- amorphous Al2O3 with 7.2 OH per nm², reaction B2H6 → B2H6* (in which its B-H bond parts), 1.11 nm² cell, gas at 10 Pa: transition-state theory on r²SCAN+rVV10 (remark: this method missed its lab check on sticking probabilities; includes a surface proton's move; one patch of a glass that a learned potential made; other bonds change too; the product can fall back, so it assumes a further step that takes 1 s; the slab has a lower form; with estimated vibrations) log10 of the site-normalized net reaction rate in s⁻¹ at 150 °C, with competing channels neglected -1.0, log10 of the site-normalized net reaction rate in s⁻¹ at 250 °C, with competing channels neglected -3.1, log10 of the site-normalized net reaction rate in s⁻¹ at 350 °C, with competing channels neglected -4.6, log10 of the site-normalized net reaction rate in s⁻¹ at 450 °C, with competing channels neglected -5.7
- Si(100)-(2×1), with one H on each dimer atom, reaction Si-H* + SiH3(NSi2H6) → Si-NSi2H6* + SiH4, 1.18 nm² cell, gas at 10 Pa: transition-state theory on r²SCAN+rVV10 (remark: this method missed its lab check on sticking probabilities; the saddle covers only part of the step; with estimated vibrations) log10 of the site-normalized net reaction rate in s⁻¹ at 150 °C, with competing channels neglected -17.7, log10 of the site-normalized net reaction rate in s⁻¹ at 250 °C, with competing channels neglected -14.7, log10 of the site-normalized net reaction rate in s⁻¹ at 350 °C, with competing channels neglected -12.6, log10 of the site-normalized net reaction rate in s⁻¹ at 450 °C, with competing channels neglected -11.1
- NH2/NH-terminated amorphous Si3N4 (4.3 NH2/nm², 4.3 NH/nm²), reaction [C5H9O2]* + HfCp(NMe2)3 → NMe2* + [C5H9O2]Hf(C5H5)(NMe2)2 (HfCp(NMe2)3 = (cyclopentadienyl)tris(dimethylamido)hafnium) at a full inhibitor layer of pivalic acid (bound by tBuCOOH + NH2* → C5H9O2* + NH3; 3.4 per nm²), less one molecule per cell,, 1.16 nm² cell, gas at 10 Pa: transition-state theory on ωB97M-V//r²SCAN+rVV10 (remark: not checked against measurements; from a constrained structure, not a true saddle; its edge-sharing tetrahedra may be unusually reactive; one patch of a glass that a learned potential made; the final products' energy is unknown; the slab has a lower form; with estimated vibrations) log10 of the site-normalized net reaction rate in s⁻¹ at 150 °C, with competing channels neglected -43.9, log10 of the site-normalized net reaction rate in s⁻¹ at 250 °C, with competing channels neglected -36.4, log10 of the site-normalized net reaction rate in s⁻¹ at 350 °C, with competing channels neglected -31.2
- methylated a-SiO2 (SiOCH model) with 2.8 Si-CH3 and 1.4 OH per nm², reaction [C5H9O2]* + Ru(EtCp)2 → EtCp* + [C5H9O2]Ru(EtCp) (Ru(EtCp)2 = bis(ethylcyclopentadienyl)ruthenium) at a full inhibitor layer of pivalic acid (bound by tBuCOOH + OH* → C5H9O2* + H2O; 0.7 per nm²), 1.45 nm² cell, gas at 10 Pa: transition-state theory on optB88-vdW//r²SCAN+rVV10 (remark: not checked against measurements; a higher saddle may lie on the way; from a constrained structure, not a true saddle; one patch of a glass that a learned potential made; the slab may have a lower form; with estimated vibrations) log10 of the site-normalized net reaction rate in s⁻¹ at 150 °C, with competing channels neglected -39.2, log10 of the site-normalized net reaction rate in s⁻¹ at 250 °C, with competing channels neglected -31.9, log10 of the site-normalized net reaction rate in s⁻¹ at 350 °C, with competing channels neglected -27.0
- hydroxylated m-ZrO2(-111) surface (4.5 bridging OH/nm²), reaction [C6H6N]* + Ru(tmm)(CO)3 → [C6H6N]Ru(tmm)(CO)2* + CO (Ru(tmm)(CO)3 = tricarbonyl(trimethylenemethane)ruthenium) at a full inhibitor layer of aniline (bound by aniline + OH* → C6H6N* + H2O; 2.3 per nm²), less one molecule per cell,, 1.33 nm² cell, gas at 10 Pa: transition-state theory on optB88-vdW//r²SCAN+rVV10 (remark: not checked against measurements; an unconfirmed saddle; the separated products may be too high; with estimated vibrations) log10 of the site-normalized net reaction rate in s⁻¹ at 150 °C, with competing channels neglected -11.0, log10 of the site-normalized net reaction rate in s⁻¹ at 250 °C, with competing channels neglected -8.6, log10 of the site-normalized net reaction rate in s⁻¹ at 350 °C, with competing channels neglected -7.2
- clean (0001) surface of ruthenium, reaction [C4H9S]* + HfCl4 → Cl* + [C4H9S]HfCl3 at a full inhibitor layer of butanethiol (bound by BuSH → C4H9S* + ½ H2; 5.7 per nm²), less one molecule per cell,, 1.57 nm² cell, gas at 10 Pa: transition-state theory on optB88-vdW//r²SCAN+rVV10 (remark: not checked against measurements; from a constrained structure, not a true saddle; the separated products may be too high; the top may be a constrained point on the way into the layer; with estimated vibrations) log10 of the site-normalized net reaction rate in s⁻¹ at 150 °C, with competing channels neglected -9.0, log10 of the site-normalized net reaction rate in s⁻¹ at 250 °C, with competing channels neglected -7.2, log10 of the site-normalized net reaction rate in s⁻¹ at 350 °C, with competing channels neglected -6.0
- O-covered TiN(111) (1 ML O in the sites the next N layer would occupy), 1/3 of the O carrying H, reaction O-[C5H13O2Si]* + MoO2Cl2 → O-MoO2Cl* + [C5H13O2Si]Cl at a full inhibitor layer of trimethoxy(propyl)silane (bound by Si(nPr)(OMe)3 + H* → SiC5H13O2* + CH4O; 1.8 per nm²), 1.62 nm² cell, gas at 10 Pa: transition-state theory on rev-vdW-DF2//r²SCAN+rVV10 (remark: not checked against measurements; a surface atom is drawn up, over an unknown barrier; from a constrained structure, not a true saddle; other bonds change too; the adsorbed precursor is ionized, so this holds only at about one per cell; with estimated vibrations) log10 of the site-normalized net reaction rate in s⁻¹ at 250 °C, with competing channels neglected -5.1, log10 of the site-normalized net reaction rate in s⁻¹ at 400 °C, with competing channels neglected -4.1, log10 of the site-normalized net reaction rate in s⁻¹ at 550 °C, with competing channels neglected -3.5
- a-HfO2 (6.7 OH/nm²), reaction OH* + tBuCOOH → O2CtBu* + H2O (tBuCOOH = pivalic acid), 1.19 nm² cell, gas at 10 Pa: transition-state theory on optB88-vdW//r²SCAN+rVV10 (remark: r2SCAN+rVV10 missed its lab check on sticking probabilities; an upper limit; no saddle was found; one patch of a glass that a learned potential made; other bonds change too; with estimated vibrations) log10 of the site-normalized net reaction rate in s⁻¹ at 150 °C, with competing channels neglected 4.4, log10 of the site-normalized net reaction rate in s⁻¹ at 250 °C, with competing channels neglected 4.4, log10 of the site-normalized net reaction rate in s⁻¹ at 350 °C, with competing channels neglected 4.3, log10 of the site-normalized net reaction rate in s⁻¹ at 450 °C, with competing channels neglected 4.3